Task: estimate the r²SCAN result for Au2Pd8Mg (C2/m, no. 12).
Answer: total DOS at the Fermi energy calculated with SOC 1.06 per eV per atom

Q: What does r²SCAN give for W10Si3B3 (Fmm2)?
A: The total DOS at the Fermi energy calculated with SOC is 0.52 per eV per atom and the cohesive energy per atom with spin-orbit coupling (SOC) is 6.95 eV per atom.

Task: estimate the r²SCAN result for Zr2Pt2Zn15 (R-3m).
Answer: total DOS at the Fermi energy calculated with SOC 0.29 per eV per atom and cohesive energy per atom with spin-orbit coupling (SOC) 2.59 eV per atom

Task: estimate the r²SCAN result for Pt6Cu5 (P1).
Answer: total DOS at the Fermi energy calculated with SOC 0.67 per eV per atom and cohesive energy per atom with spin-orbit coupling (SOC) 4.70 eV per atom

Q: What does r²SCAN give for LaIr12B6 (R-3m)?
A: The total DOS at the Fermi energy calculated with SOC is 0.67 per eV per atom and the cohesive energy per atom with spin-orbit coupling (SOC) is 6.51 eV per atom.

Task: estimate the r²SCAN result for Ga3PtSr (I4mm, no. 107).
Answer: total DOS at the Fermi energy calculated with SOC 0.40 per eV per atom

Task: estimate the r²SCAN result for Pt2TmSi (Pnma, no. 62).
Answer: total DOS at the Fermi energy calculated with SOC 0.33 per eV per atom

Task: estimate the r²SCAN+rVV10 result for Sr3La2Pt4Zn2 (P-3m1).
Answer: total DOS at the Fermi energy calculated with SOC 0.47 per eV per atom

Q: What does r²SCAN give for Au2Fe3 (I4/mmm, no. 139)?
A: The total DOS at the Fermi energy calculated with SOC is 0.44 per eV per atom.

Q: What does r²SCAN give for Sn3Sc (Cmcm, no. 63)?
A: The total DOS at the Fermi energy calculated with SOC is 0.36 per eV per atom.

Task: estimate the r²SCAN+rVV10 result for Pu3Br7Cl (P3m1, no. 156).
Answer: total DOS at the Fermi energy calculated with SOC 0.72 per eV per atom

Task: estimate the r²SCAN result for BiAlAsO6 (P-31c).
Answer: total DOS at the Fermi energy calculated with SOC 0.22 per eV per atom

Task: estimate the r²SCAN+rVV10 result for Bi3La6As2Se (C2/m, no. 12).
Answer: total DOS at the Fermi energy calculated with SOC 0.25 per eV per atom

Task: estimate the r²SCAN result for CaScPt2 (P4/mmm).
Answer: total DOS at the Fermi energy calculated with SOC 0.46 per eV per atom and cohesive energy per atom with spin-orbit coupling (SOC) 5.21 eV per atom

Task: estimate the r²SCAN+rVV10 result for Tl4PoSe4 (C2/m, no. 12).
Answer: total DOS at the Fermi energy calculated with SOC 0.04 per eV per atom

Q: What does r²SCAN give for Sn2Ga2Ba (I4/mmm, no. 139)?
A: The total DOS at the Fermi energy calculated with SOC is 0.32 per eV per atom.

Q: What does r²SCAN give for Zr12HfMg3 (P4/mmm, no. 123)?
A: The total DOS at the Fermi energy calculated with SOC is 1.05 per eV per atom and the cohesive energy per atom with spin-orbit coupling (SOC) is 4.85 eV per atom.

Q: What does r²SCAN give for AlIr4Sc5 (P4/mmm, no. 123)?
A: The total DOS at the Fermi energy calculated with SOC is 0.33 per eV per atom and the cohesive energy per atom with spin-orbit coupling (SOC) is 5.90 eV per atom.

Task: estimate the r²SCAN result for GaAgAu2 (P4/mmm, no. 123).
Answer: total DOS at the Fermi energy calculated with SOC 0.26 per eV per atom

Q: What does r²SCAN give for CuIrMg (Imma, no. 74)?
A: The total DOS at the Fermi energy calculated with SOC is 0.60 per eV per atom and the cohesive energy per atom with spin-orbit coupling (SOC) is 4.23 eV per atom.

Task: estimate the r²SCAN result for PuZrB4 (P6/mmm).
Answer: total DOS at the Fermi energy calculated with SOC 0.32 per eV per atom

Q: What does r²SCAN give for Sn2PtPdSr (P4/nmm, no. 129)?
A: The total DOS at the Fermi energy calculated with SOC is 0.44 per eV per atom.

Q: What does r²SCAN give for Pt6Mg5Y (P2/m, no. 10)?
A: The total DOS at the Fermi energy calculated with SOC is 0.25 per eV per atom and the cohesive energy per atom with spin-orbit coupling (SOC) is 4.53 eV per atom.

Q: What does r²SCAN+rVV10 give for La6SbSe3S2 (C2/m, no. 12)?
A: The total DOS at the Fermi energy calculated with SOC is 0.53 per eV per atom.